First-principles data

monoclinic HfO2 (P21/c), La on Hf's site next to interstitial H, net spin 2 μB at charge +2 and 1 μB at charge +1 | DD-r2SCAN + one-dimensional multiphonon theory with HSE06 coupling (remark: the same atoms are lower as another defect; the host also self-traps holes; from an extrapolated curve; such values missed their lab check badly, and real capture can be far faster) | direct non-radiative multiphonon capture cross-section for holes at 300 K, defect initially in charge state +1: 6.6e-17 cm²
amorphous In2O3, O atom (bonded to 4 In; 3.06 Å from the defect) (the higher in coupling of 2 such) at an O vacancy holding two H (charge 0; as two H on metals; the missing O was bonded to 4 In; nearest metals In at 2.1 Å, In at 2.4 Å, In at 2.7 Å, In at 2.8 Å and In at 3.5 Å) | LAK on r2SCAN geometries (remark: such values missed their lab check; a learned potential made the glass; includes a lasting rearrangement of the glass) | ¹⁷O quadrupole coupling C_Q (eQV_zz/h): 2.39 MHz
the aqueous conversion of [Co(HPO4)(H2O)5]⁺ (octahedral, singlet, ligand bound by 1 phosphoryl O, protonated at phosphoryl O) to [Co(H2PO4)(OH)(H2O)4]⁺ (octahedral, quintet, ligand bound by 1 phosphoryl O, protonated at phosphoryl O ×2), balanced by liquid water; ligand, in any protonation state: phosphate | PBE0-D3(BJ)/SMD//B3LYP-D4 with no outer waters (remark: not checked against measurements) | ΔG° at 25 °C: -22.8 kJ/mol
reaction Ru(CH2CHCHCH2)(PhEt)* → Ru(cyclo[C(CHCH3)CHCHCHCHCH])(CH2CHCHCH2)* + H* on Ru(0001) precovered with 10.1 H per nm², 1.59 nm² cell, PhEt: ethylbenzene | r2SCAN+rVV10//rev-vdW-DF2 (remark: the same calculation in rev-vdW-DF2 missed its lab check on clean surfaces' barriers; the search may have missed a lower arrangement of the layer) | intrinsic activation energy of the surface step, from the adsorbed reactant: 0.44 eV | transition-state energy referenced to the vapour-phase reactant: -2.85 eV | ETS(covered) − ETS(clean), both relative to the gas phase: 0.60 eV
Pca2₁ Hf₀.₅Zr₀.₅O₂ with In on 3.12% and Ta on 3.12% of the cation sites, fully relaxed, single Hf₁₅Zr₁₅InTaO₆₄ SQS | HSE06 on r2SCAN+rVV10 geometries (remark: not checked against measurements) | theoretical VBM–CBM gap (counting any defect levels): 5.34 eV
HN(CH₃)₂(ads) → N(CH₃)₂(ads) + H(ads) on the Cu(111) surface | optB88-vdW//rev-vdW-DF2 (remark: not checked against measurements) | ΔE of reaction with adsorbates at infinite separation: 0.76 eV
gaseous Co(SiH3)(CO)4, name: tetracarbonyl(silyl)cobalt | ωB97M-V without VV10//ωB97X-D3(BJ) (remark: not checked against measurements) | orientationally averaged static electronic polarizability: 17.2 Å3
neutral Sn atom interacting with a neutral Hg atom in vacuum, lowest-energy state found, with respect to the isolated atoms | scalar-relativistic MP2 (remark: not checked against measurements) | interaction energy at a separation of 1.5 Å: 38.91 eV | interaction energy at a separation of 1.6 Å: 25.08 eV | interaction energy at a separation of 1.8 Å: 10.14 eV | interaction energy at a separation of 2 Å: 3.728 eV | interaction energy at a separation of 2.2 Å: 1.002 eV | interaction energy at a separation of 2.4 Å: -0.067 eV
the gas-phase dissociative electron attachment e⁻ + AlMe2(hfac) → AlMe2⁻ + hfac, hfac: hexafluoroacetylacetonato | ωB97M-V//ωB97X-D3(BJ) (remark: not checked against measurements) | 0 K thermochemical limit for the reaction: 5.14 eV
gas-phase reaction Zr(NHtBu)4 → Zr(NHtBu)3 + NHtBu | r2SCAN-D4//PBE0-D3(BJ) (remark: not checked against measurements) | ΔH_diss(298 K) of the bond: 360.1 kJ/mol
hydrogenated amorphous silicon carbonitride (SiCN:H) with 39% H (modelled as Si36N22C28H54), reaction Si-H + H2 → Si-H + H2 of one molecule with one Si-H bond, at one 1.49 Å bond picked for a low transition state, with the attacked Si bonded to 1 H, 2 N and 1 C, and the leaving H to 1 Si, in the product | r2SCAN+rVV10 (remark: the glass is a bond-switching model) | r(Si_attacked–H_mol) for the molecule's attacking atom: 1.49 Å
bare Cu(111) versus methylated amorphous SiO2 (a model of SiOCH), with 2.8 Si-CH3 and 1.4 OH per nm², initial uptake of RuO4 after the inhibitor butanoic acid (100 Pa; a layer with a one-molecule gap in each cell wherever it stays, which leaves SiOCH with none), precursor at 10 Pa | transition-state theory on optB88-vdW//r2SCAN+rVV10 (no better than guessing on published processes) (remark: r2SCAN+rVV10 missed its lab check on sticking probabilities; first steps on ideal surfaces, not a film's selectivity; one patch of a glass that a learned potential made; the slab may have a lower form; this approach missed its lab check on selectivity; uptake on Cu(111) is rough; uptake on SiOCH may be too low) | log10 of the relative uptake rate on Cu(111) versus SiOCH at 150 °C: 12.0 | log10 of the relative uptake rate on Cu(111) versus SiOCH at 250 °C: 10.5 | log10 of the relative uptake rate on Cu(111) versus SiOCH at 350 °C: 9.3